Calculated properties

compound	space group	method	result
monoclinic silver copper chloride Ag4CuCl7	No. 8	r2SCAN+rVV10	local magnetic moment on Cu 0.55 Bohr magnetons
CuAgIn	Pnma	r2SCAN	L* 88; CIE 1976 a* coordinate -1; CIELAB b* 0.00; C* 1
tetragonal cesium neptunium sulfide Cs4NpS4	No. 121	r2SCAN+rVV10 shifted to the HSE06 gap	lowest photon energy with direct absorption coefficient α_dir ≥ 1 μm⁻¹ 2.96 eV; calculated energy difference ΔE (absorption onset minus band gap) 0.03 eV; lowest photon energy with direct absorption coefficient α_dir ≥ 10 μm⁻¹ 3.46 eV; coefficient of direct absorption for 589 nm light 0.00 per μm; photovoltaic efficiency limit of a 0.5 μm film from direct optical transitions 3.8 %
VWAl	P3m1	r2SCAN	density of states at the Fermi energy including spin-orbit interaction 0.31 per eV per atom; cohesive energy with SOC 5.44 eV atom⁻¹
monoclinic sodium silver copper fluoride Na3Ag3CuF8	No. 12	r2SCAN+U	opposite-spin valence band edge below the VBM 0.01 eV; width of the fully spin-polarized energy window above the CBM 0.02 eV
monoclinic CaBaSiS4	No. 11	r2SCAN+rVV10 shifted to the HSE06 gap	lowest photon energy with direct absorption coefficient α_dir ≥ 1 μm⁻¹ 4.33 eV; calculated energy difference ΔE (absorption onset minus band gap) 0.72 eV; lowest photon energy with direct absorption coefficient α_dir ≥ 10 μm⁻¹ 4.82 eV; coefficient of direct absorption for 589 nm light 0.00 per μm; photovoltaic efficiency limit of a 0.5 μm film from direct optical transitions 0.0 %
orthorhombic zinc scandium gallium oxide ZnScGaO4	No. 74	r2SCAN	modulus of rigidity 78.0 GPa; E 204 GPa; transverse contraction ratio 0.31; ρ_calc 5.22 g/cm^3; incompressibility K 176 GPa; universal anisotropic index 0.48
monoclinic HfCaSi2O7	No. 5	r2SCAN	average partial charge on calcium by Bader partitioning 1.64 e; average partial charge on hafnium by Bader partitioning 2.79 e; average partial charge on silicon by Bader partitioning 3.33 e; average partial charge on oxygen by Bader partitioning -1.58 e
monoclinic C2H7AgN6O	No. 14	r2SCAN+rVV10	average partial charge on silver by Bader partitioning 0.58 e; average partial charge on carbon by Bader partitioning 0.97 e; average partial charge on oxygen by Bader partitioning -1.24 e; average partial charge on nitrogen by Bader partitioning -0.59 e; average partial charge on hydrogen by Bader partitioning 0.32 e
trigonal strontium hafnium titanium oxide Sr3HfTi2O9	No. 164	HSE06	calculated minimum vertical gap between the valence and conduction bands 4.00 eV; calculated fundamental gap including spin–orbit effects 3.77 eV; calculated smallest same-k valence-to-conduction gap with SOC 4.00 eV
tetragonal intermetallic AgAu14Sn	No. 123	r2SCAN	Sn 5p orbital occupancy per atom 2.9; band center ε_5p − EF of occupied Sn states -4.44 eV
hexagonal intermetallic GdHg3	No. 194	r2SCAN	DOS(EF) 0.48 per eV per atom
monoclinic ZnNpF6·3H2O	No. 15	r2SCAN+U	shortest O–H bond length 0.97 Å; shortest H–F bond length 1.68 Å; shortest Zn–F bond length 2.00 Å; shortest Np–F bond length 2.24 Å
Ti2MoC3	Pnma	r2SCAN	volume 10.2 Å³ per atom
monoclinic PbFeGe3O7(OH)2·H2O	No. 11	r2SCAN+U	electron DOS effective mass 0.97 mₑ; 300 K effective density of conduction-band states NC 2.4e+19 cm⁻³; energy of the next same-spin conduction band above the lowest conduction band 0.00 eV; hole density-of-states effective mass 30 mₑ; Nv at 300 K 4e+21 cm⁻³; VB1–VB2 splitting in the spin channel of the VBM 0.00 eV
orthorhombic palladium rhodium telluride PdRhTe3	No. 36	r2SCAN	principal EFG component Vzz at the Pd site -4.21 ×10²¹ V/m²; EFG asymmetry parameter η at the Pd site 0.79; unsigned quadrupole coupling constant (QCC) of Pd 67.2 MHz; highest nuclear quadrupole resonance frequency of palladium 18.4 MHz; principal EFG component Vzz at the Rh site -1.96 ×10²¹ V/m²; EFG asymmetry parameter η at the Rh site 0.80